PBEsol on rescaled r2SCAN geometries gives mode I cleavage on (211) in calcium fluoride [Fm-3m] (fluorite-type structure, cut between atomic planes 1.11 Å apart, with Ca and F outermost on both sides) (remark: not checked against measurements) a rigid W_sep (both faces together, unrelaxed) of 2.61 J/m2 and a critical stress σc for rigid cleavage, estimated at the r²SCAN peak-stress opening of 13.5 GPa.

r2SCAN ΔSCF on r2SCAN+rVV10 geometries predicts that a surface Zn atom (bonded to 3 O, and to C of the adsorbate; 1.7 Å below the adsorbate-free surface's top heavy atom) beside reacted AlMe3 (split into C2H6Al (on O and Zn) and CH3 (on In)) on clean surface of InGaZnO4 in the amorphous phase (coverage 0.86 per nm²) (remark: its lab check passed, but had no case like this; one small patch, and a learned potential made the glass; other products may be lower) has a zinc 2p3/2 core-electron binding energy shift (ΔCEBE) from the same level in the substrate of 0.85 eV, a Zn 2p3/2 initial-state shift vs. the substrate line of 0.80 eV and a final-state contribution to the Zn 2p3/2 core-level shift relative to the substrate peak of 0.05 eV.

transition-state theory on r2SCAN+rVV10 predicts that the reaction O-H* + MoF6 → O-MoF5* + HF at a full inhibitor layer of (dimethylamino)trimethylsilane (bound by SiMe3(NMe2) + H* → SiC3H9* + C2H7N; 2.8 per nm²), less one molecule per cell, on a-SiO2 (4.1 OH/nm²) (1.45 nm² cell, gas at 10 Pa) (remark: not checked against measurements; one patch of a glass that a learned potential made; the slab has a lower form; with estimated vibrations) has a log10 of the net turnover frequency in s⁻¹ at 250 °C, neglecting competing reactions of -5.2, a log10 of the net turnover frequency in s⁻¹ at 400 °C, neglecting competing reactions of -4.1 and a log10 of the net turnover frequency in s⁻¹ at 550 °C, neglecting competing reactions of -3.4.

LC-ωPBE-D3(BJ)/SMD//B3LYP-D4 gives hydrolytic cleavage of the silicon–carbon bond of the low-k organosilicate model compound SiF3-CH3 by H3O⁺ in aqueous acid (3 further explicit waters, etchant at 1 mol/L, associative path) (remark: this method missed its lab check; probably too high, as the hydronium must stay beside the bond) an effective activation Gibbs energy at 25 °C (maximum rise above the lowest preceding minimum, reactants included) of 182.0 kJ mol⁻¹ and a log10(k_Eyring/s⁻¹) per bond at 25 °C with 1 mol/L etchant of -19.1.

LDA gives AlN (wurtzite), Ca content 8.33% and Zr content 8.33% of cation sites ((0001) film at +1% biaxial strain, one quasi-random Al40Ca4Zr4N48 cell, single domain) (remark: not checked against measurements) an e33 piezoelectric coefficient of 2.21 C/m2, an e31 piezoelectric coefficient of -0.68 C/m2, an e15 piezoelectric coefficient of -0.32 C/m2 and an e31,f of -1.75 C/m2.

PBEsol (partly with r2SCAN force constants) + T-matrix and Boltzmann transport predicts that Sb replacing Zn in wurtzite zinc oxide [P63mc] (charge +3, no free-carrier scattering, 1e20 defects/cm³) (remark: the same calculation in r2SCAN missed its lab check on dopants that give free carriers; the defect's scattering is probably a little low; the change in the bonds probably reaches beyond the atoms calculated) has a mean phonon scattering rate at 1.5 THz due solely to defect-induced IFC changes of 80 ns⁻¹, a mean phonon scattering rate at 2 THz due solely to defect-induced IFC changes of 38 ns⁻¹, a mean phonon scattering rate at 3 THz due solely to defect-induced IFC changes of 92 ns⁻¹ and a mean phonon scattering rate at 4 THz due solely to defect-induced IFC changes of 78 ns⁻¹.

ωB97M-V/SMD//B3LYP-D4 predicts that the aqueous reaction H2O + SiH3(NHSiH3) → SiH3(NH2) + SiH3(OH) (undissociated molecules at 1 mol/L in pure water, no explicit solvent) (remark: checked against only a few measurements) has a free-energy change ΔG from reactants to products at 25 °C of -29.9 kJ mol⁻¹ and an electronic energy change of the reaction of -19.2 kJ mol⁻¹.

HSE06 (partly with r2SCAN force constants) + T-matrix and Boltzmann transport gives Na replacing Ga in corundum-type gallium(III) oxide (charge -2, no free-carrier scattering, 1e20 defects/cm³) (remark: the same calculation in r2SCAN missed its lab check on dopants that give free carriers; the defect's scattering is probably a little low) an avg. phonon-defect relaxation rate 1/τ_def (f = 1.5 THz) of 0.81 ns⁻¹, an avg. phonon-defect relaxation rate 1/τ_def (f = 2 THz) of 2.3 ns⁻¹, an avg. phonon-defect relaxation rate 1/τ_def (f = 3 THz) of 15 ns⁻¹, an avg. phonon-defect relaxation rate 1/τ_def (f = 4 THz) of 51 ns⁻¹, an avg. phonon-defect relaxation rate 1/τ_def (f = 6 THz) of 77 ns⁻¹ and an avg. phonon-defect relaxation rate 1/τ_def (f = 8 THz) of 120 ns⁻¹.

ωB97M-V/C-PCM//B3LYP-D4 gives the aqueous-phase peracetic acid oxidation of the Si-Ge bond in a SiH2(OH)-GeH3 cluster representing SiGe (3 further explicit waters, etchant at 1 mol/L, multistep oxidation) (remark: this method missed its lab check; in ωB97M-V/SMD it lies below a neighboring minimum, so is no barrier from that side) a ΔG(TS2, 2 H transfers) vs. separated reactants at 25 °C of 73.4 kJ mol⁻¹.

LAK on r2SCAN geometries predicts that Sb-substituted 4H-SiC (P63mc, 6.25% of C atoms replaced, dopant density 3.0×10²¹ cm⁻³) (periodic array of neutral dopants, site beside 4 Si (hexagonal), at the undoped r2SCAN lattice, site symmetry 3m, no spin-orbit coupling) (remark: not checked against measurements; another form is close in energy, and other methods may prefer it; the valence band edge is ill-defined) has a calculated mean energy of the lowest majority-spin impurity band in the gap (above the valence band edge) of 0.22 eV, a calculated bottom of the lowest majority-spin impurity band in the gap (above the valence band edge) of -0.20 eV, a calculated top of the lowest majority-spin impurity band in the gap (above the valence band edge) of 0.99 eV, an occupation of the lowest in-gap majority-spin impurity band of 100 %, a share on Sb of the lowest majority-spin impurity band in the gap of 35 % and a share on Sb's neighbors of the lowest majority-spin impurity band in the gap of 17 %.

PBEsol predicts that perovskite SrTiO3 with 1 Sc for Ti and 1 Nb for Ti in 4 formula units (lowest arrangement found, stress-free, space group P1, pseudocubic axes a ≤ b ≤ c) (remark: not checked against measurements; functionals disagree on how polar it is; the cell is polar, so this may be a frozen ferroelectric's response; omits the quantum motion that keeps real SrTiO3 non-polar; includes local shifts around the defects) has a polarization P from ionic displacements and formal charges of 9.9 μC/cm2.

r2SCAN+rVV10 predicts that the etch step (*Si)Si(OH)3 + H2O(g) + H2O(g) → *SiH + H2O(g) + Si(OH)4(g) (H2O breaking the last Si-Si back bond, with a second H2O as the proton's relay; once the site has reacted with 2 H2O) on H-terminated Si0.5Ge0.5(100)-(2×1) with one H per dimer atom (at the Si that starts bonded to O at 1.63, O at 1.64, O at 1.65 and Si at 2.36 Å, whose 2.36 Å bond breaks, 1.22 nm² cell) (remark: this method missed its lab check on barriers; one random arrangement of the alloy) has a barrier height ΔE‡ above the adsorbed pre-reaction complex of 1.02 eV and an energy of the transition state with respect to the infinitely separated reactants of -0.02 eV.

r2SCAN gives an O atom (bonded to 3 In and 1 Zn; 3.68 Å from the defect) (the lower in coupling of 2 such) at interstitial H (charge -1; as a hydroxyl; nearest metals Zn at 2.3 Å, In at 2.4 Å, In at 2.7 Å, In at 2.8 Å and In at 3.0 Å) in In-Ga-Zn oxide (amorphous, 3:1:2 metal atomic ratio) (remark: such values missed their lab check; a learned potential made the glass; metals trap two of the electrons, and in HSE06 such forms are almost never as stable as charge +1; includes a lasting rearrangement of the glass) a C_Q(¹⁷O) of -2.71 MHz and a quadrupolar asymmetry of 0.80.

a collision-limit estimate on ωB97M(2)//PBE0-D3(BJ) with Lindemann falloff gives the gas-phase reaction Nb((CH3)3CN)(N(CH3)2)3 → Nb(N(CH3)2)3 + (CH3)3CN (remark: not checked against measurements; a species has a lower, rearranged form) a log10(k_max / s⁻¹) at 300 °C in 100 Pa N2, with k_max an upper bound on the rate constant of -31.4.

CCSD(T)//ωB97X-D3(BJ) predicts that the gas-phase silylation SiH2Cl2 + Si2H6 → SiH3SiHCl2 + SiH4 (remark: not checked against measurements) has a molar reaction enthalpy ΔrH at T = 298 K of 1.3 kJ mol⁻¹.

rev-vdW-DF2 gives an ordered monolayer of the phosphonic acid C2H7O3P (R-PO(OH)2 → RPO3H* + H*, R = ethyl, H* on a surface anion) on bare α-Al2O3(0001) (5.11 molecules per nm², 1 per cell) (remark: this kind of calculation missed its lab check; such changes were mostly too negative; protons moved, so the layer isn't quite the equation's product; includes a rearrangement of the surface) a WF shift vs. uncoated substrate (flat-band vacuum-level step) of -0.20 eV.